DFT results

Compound & Symmetry & Case & Functional & Remark & Result \\
\hline
substitutional K on the Zr site in amorphous Zr41Si11N48 & - & avg. over sites & r²SCAN & not checked against measurements; a learned potential made the glass & E_sub with μ_K and μ_Zr set to the bulk elements 3.94 eV \\
purple plague & Fm-3m & S_i center, S pushes one Au aside and takes its lattice position, H2S/H2 atmosphere at 1 bar of each gas, barring compound formation & r2SCAN+rVV10 on rescaled r2SCAN geometries & not checked against measurements; the lowest interstitial has a host atom off its site, which may take a high barrier to reach; in the undisturbed crystal it would dissolve less, bind to vacancies more strongly and perhaps move faster & log10 of the sulfur solubility (atoms per host atom) at 100 °C -24.4; log10 of the sulfur solubility (atoms per host atom) at 400 °C -14.3; log10 of the sulfur solubility (atoms per host atom) at 800 °C -9.5 \\
amorphous Ga2O3 & - & Ga atom (bonded to 4 O; to 5 O without the defect; 2.38 Å from the defect) at an O vacancy (charge +2; the missing O was bonded to 3 Ga; nearest metals Ga at 1.9 Å, Ga at 2.4 Å, Ga at 2.7 Å, Ga at 3.0 Å and Ga at 3.2 Å) & r²SCAN & such values missed their lab check; a learned potential made the glass & NQCC C_Q for Ga-71 -13.8 MHz; electric field gradient asymmetry parameter 0.73 \\
clean Al(111) + 4.8 Br/nm² & - & recoil ejection of AlBr2 from the surface, outward-normal kick to the whole AlBr2 group, 1 Al-Al and 1 Al-Br bonds to the surface, Al 0.98 Å below the highest atom, 0.83 nm² cell, 0 K, one trajectory, 4.764 eV recoil & r2SCAN molecular dynamics & - & emission angle θ with respect to the surface normal as the AlBr3 comes clear 22 deg; in-plane translational energy of AlBr3 on leaving the surface 0.01 eV; internal kinetic energy of AlBr3 at the moment of escape 0.47 eV; slab kinetic energy as AlBr3 clears the surface 1.39 eV; maximum atomic displacement in the slab as the AlBr3 clears the surface 3.81 Å \\
non-crystalline In-Ga oxide of metal composition In:Ga = 1:1 & - & O atom (bonded to 2 In and 2 Ga; to 1 In and 2 Ga without the defect; 3.20 Å from the defect) at an O vacancy (charge +2; the missing O was bonded to 1 In and 2 Ga; nearest metals Ga at 1.9 Å, Ga at 2.1 Å, In at 2.4 Å, In at 3.4 Å and In at 3.6 Å) & r²SCAN & such values missed their lab check; a learned potential made the glass; the sign means little, as η is near 1 & ¹⁷O C_Q -4.23 MHz; electric field gradient asymmetry parameter 0.94 \\
non-crystalline In-Ga oxide of metal composition In:Ga = 1:2 & - & O atom (neighbours Ga at 1.83 Å (which has 4 O), Ga at 1.85 Å (4 O), In at 2.53 Å (6 O); 2.79 Å from the defect) at an O vacancy (charge +2; the missing O was bonded to 1 In and 3 Ga; nearest metals Ga at 1.8 Å, Ga at 2.3 Å, In at 2.8 Å, Ga at 3.2 Å and Ga at 3.5 Å), 1 eV line broadening, absolute energy scale set by the measured peak of ZnO & r2SCAN with half a core hole & not checked against measurements; a learned potential made the glass & O K-edge σ_abs at peak 1 of 3 0.82 Mb; absolute height of the 2nd of 3 peaks in the oxygen K-edge absorption spectrum 1.10 Mb; oxygen K-edge X-ray absorption cross section at peak 3 of 3 0.82 Mb \\
SiH2SiH2* on ScSi(010) (Sc/Si termination, cell with c < a < b) & - & - & rev-vdW-DF2 & - & minimum bond length from adsorbed-species silicon to surface scandium 2.86 Å; minimum bond length from adsorbed-species hydrogen to surface scandium 2.07 Å; r_max(Si–H), adsorbate-internal bonds 1.58 Å; Si–Si bond distance in the adsorbate 2.38 Å \\
α-aluminum oxide & R-3c & Ir_Al center, charge +2, spin 1, about C1 symmetry, nucleus: Ir with 6 O at 1.87 to 1.98 Å, part of the defect and with the most spin & DD-PBE0 on HSE06 geometries & - & spin density integrated over the atom's Voronoi cell 1.272 electrons \\
Ni2Al3 & P-3m1 & K migration by the vacancy mechanism, on Ni's site, paired with a vacancy of Ni, rich limits set by the pure elements or spontaneous vacancies, ignoring other compounds & PBEsol on r2SCAN geometries & the same calculation in r2SCAN missed its lab check; an upper bound; diffusion in real samples may be far faster & diffusion activation energy at the equilibrium vacancy concentration under Ni-rich conditions 2.60 eV; diffusion activation energy at the equilibrium vacancy concentration under Al-rich conditions 1.05 eV \\
m-zirconium dioxide & - & Ta_Zr-Sc_Zr complex, charge -1, spin 1/2, about C1 symmetry, nucleus: O with 1 Ta at 2.02 Å and 2 Zr at 2.09 to 2.15 Å, 2.02 Å from the atom with the most spin & HSE & - & Fermi contact hyperfine coupling a_iso of ¹⁷O 4.33 MHz; uniaxial hyperfine constant b of the oxygen-17 nucleus (A∥ = a + 2b) -2.71 MHz; ¹⁷O nuclear quadrupole coupling e²Qq/h -1.54 MHz; asymmetry parameter η 0.81; spin density integrated over the atom's Voronoi cell 0.030 electrons; s-orbital spin population in the atom's PAW sphere -0.001 electrons \\
zinc-blende ZnS & - & Ge_Zn center, spin state with total moment 0 μB for defect charge +2 and 1 μB for defect charge +1 & r²SCAN & from an extrapolated curve; such barriers missed their lab check, and real ones can be far lower & classical electron capture barrier at charge +2 from the configuration coordinate diagram 0.28 eV \\
magnesium oxide & Fm-3m & H_i-Ti_Mg complex, charge -1, spin 1, about C3v symmetry, nucleus: Mg with 1 H at 1.79 Å and 6 O at 2.12 to 2.24 Å, 2.84 Å from the atom with the most spin, mean of 3 alike & DD-PBE0 on HSE06 geometries & - & CQ(²⁵Mg) -5.80 MHz; spin density integrated over the atom's Voronoi cell 0.010 electrons \\
clean rutile TiO2 (110) surface & - & ordered monolayer of the alcohol C12H26O (R-OH → RO* + H*, R = dodecyl, H* on a surface anion), areal density 2.61 nm⁻², 1-molecule supercell & BEEF-vdW on rev-vdW-DF2 geometries & not checked against measurements; sensitive to the slab's thickness & grafting energy per molecule from the vapour onto the ungrafted surface (favourable when negative) -1.53 eV \\
tetragonal STO & - & Cr_Ti center, charge +1, spin 1/2, about C1 symmetry, nucleus: O with 1 Cr at 1.75 Å, 1 Ti at 2.28 Å and 3 Sr at 2.63 to 2.82 Å, 1.75 Å from the atom with the most spin & HSE & some of the distortion may be the host's own & oxygen-17 hyperfine interaction tensor eigenvalue closest to zero -2.57 MHz; intermediate-magnitude principal value of the ¹⁷O hyperfine tensor 11.0 MHz; ¹⁷O HFC principal value Aii (greatest in magnitude) 11.9 MHz; A_iso^core(¹⁷O) -12.1 MHz \\
β-Si3N4(0001) surface terminated with 6.0 NH2 and 6.0 NH per nm² & - & band of the rock of NH2 bonded to Si (the lower in wavenumber of 2 such; 2 modes per cell) at the reacting site after the step Ru(dmbd)(CO)3 → Ru(dmbd)(CO)2* + CO (dmbd = 2,3-dimethylbutadiene), 1.5 nm² surface cell & rev-vdW-DF2 & such values missed their lab check in r2SCAN+rVV10; the product may have lower forms & intensity-weighted average harmonic wavenumber 838 1/cm \\
ordered AlSb0.75As0.25 & P-43m & Ti_Al center, ordered alloy & r2SCAN+rVV10 & - & Bader charge on Ti for defect charge state q = +1 1.43 e; Bader charge on Ti for defect charge state q = 0 1.36 e; Bader charge on Ti for defect charge state q = -1 1.19 e \\